Simulation summary

anatase-type SnO2 (space group I41/amd), (100) surface, 8.0 Å film by PBE+D3(BJ) (remark: doubtful: it includes the strain energy of another functional's geometry) -> specific surface energy 1.1 J m-2
triclinic InAl₂GaAs₃Sb (space group No. 1), germanium replacing antimony (site 2 of 2), Ge doping level: 25% by DFT (r2SCAN) -> lattice parameter along the a axis 7.208 angstrom, unit cell dimension b 8.241 angstrom, c-axis lattice parameter 8.331 angstrom, mean dopant-site bond length (CN = 4) 2.473 angstrom, relative variation of the volume per atom -1.403 %
tetragonal HfTiN₂ (space group No. 123) by DFT-PBE -> N(E) within ~0.2 eV of E_F 0.396 states/eV per atom, Fermi-surface average of v_F 7.545 10⁵ m/s
tetragonal VRuN (space group No. 119) by MACE-MPA-0 (machine-learned potential) -> volume 11 Å³ per atom
tetragonal Sn₃Ge (space group No. 115), with -1.6% equibiaxial strain applied parallel to (001) by DFT-PBE -> N(E) within ~0.4 eV of E_F 0.109 states/eV per atom
YGaSc2Al2N6 (space group C2) by DFT (LDA) (remark: doubtful: it includes the strain energy of another functional's geometry) -> ΔH_mix relative to YScAlN₃ (Imm2) and GaScAlN₃ (Imm2) 9.425 meV atom⁻¹
NaCl-type RbH, (110) slab, slab thickness = 4.2 Å by PBE+D4 -> specific surface energy 0.3 J m-2
orthorhombic MnP (space group No. 62), (001) slab, slab thickness = 8.7 Å by DFT-PBEsol (remark: doubtful) -> workfunction 5.1 eV
tetragonal Sc₂InGaN₄ (space group No. 123), (110) slab, slab thickness = 4.5 Å by DFT-PBEsol -> specific surface energy 1.0 J m-2
Zn3SeTe2 (space group P3m1), neutral Te vacancy (site 3 of 4), 36-atom cell by DFT (LDA) -> calculated largest energy gap near the Fermi level 0.533 eV, calculated energy gap between occupied and unoccupied states 0.533 eV
rhombohedral InGaZnO₄ (space group No. 160), lead replacing gallium, 1 out of 4 by DFT-PBEsol -> lattice parameter along the a axis 3.377 angstrom, c-axis lattice parameter 26.12 angstrom, mean dopant-site bond length (CN = 5) 2.167 angstrom, relative variation of the volume per atom 4.899 %
WMoSi4, (100) film, about 8 Å thick ({001} on the underlying tetragonal axes) by DFT-PBEsol -> workfunction 4.5 eV
trigonal TiO₂ (space group No. 152) by hybrid DFT (HSE06) -> calculated electronic band gap 4.9 eV; vs observed: TiO2 (phase not stated): band gap = 3.0 eV (bulk)
hcp Pd (space group No. 194), (101̄0) slab, slab thickness = 11.8 Å by PET-OMat-S (machine-learned potential) -> specific surface energy 1.3 J m-2; vs observed: Pd (fcc, Fm-3m): mean surface energy = 2.1 J/m²
tetragonal WMoGe₂Si₂ (space group No. 99) by TPSS -> heat of formation -0.3 eV per atom
rhombohedral Al₂CS (space group No. 160), (112̄0) slab, slab thickness = 6.9 Å by DFT-PBEsol -> E_vac − E_CBM 3.8 eV
monoclinic GeP (space group No. 12) by PBE+D3 (remark: doubtful: it includes the strain energy of another functional's geometry) -> heat of formation 0.0 eV per atom; vs observed: formation enthalpy = -21 kJ/mol, or -0.109 eV/atom (298.15 K)
trigonal SnZrS₂Se₂ (space group No. 156), niobium replacing tin, 1 out of 4 by rVV10 (remark: doubtful: the moment doesn't fit the electron count, so bands are partly filled on this k-mesh) -> total magnetic moment per cell 0.556 μ_B, maximum local spin moment 0.139 μ_B
tetragonal ZrGeO₄ (space group No. 119), (100) slab, slab thickness = 3.9 Å by rigid-ion Morse (force field) -> specific surface energy 1.7 J m-2
ferroelectric LiNbO₃, (112̄0) slab, slab thickness = 7.7 Å by DFT-PBE -> E_vac − E_CBM 4.4 eV; vs observed: LiNbO3 (R3c): electron affinity = 1.5 eV
tetragonal RhCoAl₂ (space group No. 123) by DFT-PBE -> v_L (polycrystal) 6.800 km s⁻¹, polycrystalline transverse sound velocity 3.886 km s⁻¹, Debye characteristic temperature from elastic data 552.6 K
tetragonal V₂CO₂ (space group No. 119), isolated sheet, number of layers: 3 by PBE+D3(BJ) -> net magnetization 0.1 μB/atom
zincblende MgSe, (110) slab, slab thickness = 16.8 Å by HSE06@PBE -> calculated electronic band gap 3.7 eV; vs observed: bulk MgSe (zinc blende, F-43m): band gap = 4.05 eV (300 K)
elpasolite Cs2NaYF6 (space group Fm-3m), Sc substituting for Y, 1 in 4 by DFT (r2SCAN) -> lattice parameter along the a axis 8.969 angstrom, mean dopant-site bond length (CN = 6) 2.042 angstrom, relative variation of the volume per atom -1.448 %
rhombohedral Ti₇C₃N₄ (space group No. 160), sulfur replacing nitrogen (site 3 of 4), S doping level: 25% by DFT-PBEsol -> N(E) within ~0.4 eV of E_F 0.366 states/eV per atom
cubic AlIn₃P₄ (space group No. 215) by PBE+D4 -> volume 24 Å³ per atom
black As, isolated sheet, number of layers: 3 by PBE+D3(BJ) -> N(E) within ~0.2 eV of E_F 0.065 states/eV per atom
W4Ag (space group I4/mmm), (110) surface, 4.6 Å film by DFT (LDA) -> N(E) within ~0.2 eV of E_F 0.966 states/eV per atom
Ge4TeSe3, sheet by DFT-PBE -> heat of formation -0.2 eV per atom
wurtzite CdS (space group No. 186) by DFT-PBEsol -> lattice parameter along the a axis 4.124 angstrom, c-axis lattice parameter 6.710 angstrom; vs observed: a = 5.83 Å
trigonal Cs₃Bi₂AsF₁₈ (space group No. 147) by DFT (r2SCAN) -> volume 18 Å³ per atom
orthorhombic GeSi₃ (space group No. 42), (100) slab, 7.8 Å layer with hydrogen surface passivation by DFT (LDA) -> E_vac − E_CBM 3.4 eV